| Formula | Space group | Functional | g(EF) [per eV per atom] |
|---|---|---|---|
| Sc5Ge2As | I4/mcm | r2SCAN | 0.74 |